## W (Im-3m), Li diffusion via vacancies, on W's site, paired with a vacancy of W
r2SCAN results
Bader atomic charge of lithium in the transition-state configuration: 0.83 e
magnetic moment of Li at the transition state: 0.0 Bohr magnetons
transition-state relaxation volume: -6.2 Å³
minimum Li-W distance at the transition state: 2.70 Å

## Cu(111) (clean) vs. a-HfO₂ (6.7 OH nm⁻²), initial uptake of (cyclopentadienyl)tris(dimethylamido)hafnium after the inhibitor acetylacetone (enol) (100 Pa; a full layer wherever it stays), precursor at 10 Pa
transition-state theory on r2SCAN+rVV10 (no better than guessing on published processes) results
remark: this method missed its lab check on sticking probabilities; first steps on ideal surfaces, not a film's selectivity; one patch of a glass that a learned potential made; this approach missed its lab check on selectivity; uptake on Cu(111) is rough; uptake on HfO2 is rough
log10 of the uptake rate ratio of Cu(111) to HfO₂ at 150 °C: 16.0

## the gas-phase dissociation Mo(NtBu)(NMe2)⁺ → Mo(NMe2)⁺ + NtBu
ωB97M-V//ωB97X-D3(BJ) results
remark: not checked against measurements; a ground state's spin is unsure
E_diss at 0 K: 4.44 eV

## BCl₃ on clean β-Ga₂O₃(010), coverage 0.73 per nm², reacted: split into BCl2 (on Ga and O) and Cl (on Ga), 1 B-Cl bond opened
HSE06-D3//r2SCAN+rVV10 results
remark: not checked against measurements; the surface is metastable, as it has a lower form; other products may be lower
adsorption energy of the reacted state relative to the gas-phase molecule (negative if exothermic): -4.25 eV

## amorphous SiO_x network with stoichiometry x = 1.75 (represented by Si₄₀O₇₀), reaction Si-Si + H2O → Si-OH + H-Si of one molecule with one Si-Si bond, at one 2.32 Å bond picked for a low transition state and as typical, with the attacked Si bonded to 3 O and 1 Si, and the leaving Si to 3 O and 1 Si at angles of 103°, 111° and 119° to the bond
r2SCAN on r2SCAN+rVV10 geometries results
remark: not checked against measurements; the glass is a bond-switching model
ΔE(free molecule + empty glass → pre-reaction complex): -0.33 eV

## one Ru atom on free-standing pristine monolayer 1H-MoTe2
r2SCAN+rVV10 results
remark: this method missed its lab check
maximum binding energy over all sites, relative to the free atom (positive = bound): 4.38 eV
transition-state energy relative to the isolated atom, for passage through the sheet: -2.05 eV
energy at the most stable site relative to bulk Ru: 2.29 eV
transition-state energy for passing through the sheet, relative to bulk Ru: 4.63 eV

## isolated system of one neutral selenium atom and one neutral tantalum atom, lowest electronic state found, relative to the separate atoms
scalar-relativistic ωB97M-V results
remark: not checked against measurements
interaction energy at a separation of 0.35 Å: 8521.8 eV
interaction energy at a separation of 0.4 Å: 5791.9 eV
interaction energy at a separation of 0.45 Å: 4075.4 eV
interaction energy at a separation of 0.5 Å: 2931.6 eV
interaction energy at a separation of 0.6 Å: 1540.0 eV
interaction energy at a separation of 0.7 Å: 849.9 eV

## gaseous RhS2, name: rhodium disulfide
ωB97M-V//ωB97X-D3(BJ) results
remark: a ground state's spin is unsure; a species has a lower, rearranged form
ground-state spin multiplicity (2S + 1): 4

## C (Fd-3m), In on C's site, charge -1, no free-carrier scattering, 1e20 defects/cm³
r2SCAN + T-matrix and Boltzmann transport results
remark: this method missed its lab check on dopants that give free carriers
mean phonon-defect scattering rate at 4 THz (force-constant perturbation only): 0.26 ns⁻¹
mean phonon-defect scattering rate at 6 THz (force-constant perturbation only): 1.4 ns⁻¹
mean phonon-defect scattering rate at 8 THz (force-constant perturbation only): 5.0 ns⁻¹
mean phonon-defect scattering rate at 12 THz (force-constant perturbation only): 53 ns⁻¹
mean phonon-defect scattering rate at 16 THz (force-constant perturbation only): 200 ns⁻¹
mean phonon-defect scattering rate at 24 THz (force-constant perturbation only): 110 ns⁻¹

## formation of SiH₃SiH₂SiH₂* and HCl* from Si₃H₈* and Cl* on the Si-terminated (011) facet of IrSi (unit cell with b < a < c)
RPBE//rev-vdW-DF2 results
remark: not checked against measurements; an adsorbate has partly split
energy change of the surface reaction, each species adsorbed on its own: -0.50 eV

## a-In–Ga–Zn–O with cation ratio In:Ga:Zn = 4:2:3, O atom (neighbours Zn at 1.98 Å (which has 4 O), Zn at 2.03 Å (4 O), In at 2.15 Å (5 O), In at 2.28 Å (4 O); 2.82 Å from the defect) at an O vacancy (charge 0; the missing O was bonded to 2 In and 2 Zn; nearest metals In at 2.1 Å, Zn at 2.1 Å, Zn at 2.6 Å, In at 3.2 Å and In at 3.5 Å)
r2SCAN results
remark: not checked against measurements; a learned potential made the glass; it may ionize in a larger cell; includes a lasting rearrangement of the glass; with the core hole its sign may differ
O 1s binding energy shift in the initial-state approximation, relative to the O mean in the pristine film: 0.45 eV
initial-state O 1s core-level shift (CLS) from the same atom's binding energy in the pristine structure: 0.89 eV

## 5-layer stack of BN in Ab Ca Bc Cb Bc stacking, sites lettered from the bottom, anions in capitals
LDA results
remark: not checked against measurements
valence band edge referenced to the upper vacuum level: -6.126 eV
conduction band minimum relative to the top vacuum level: -2.097 eV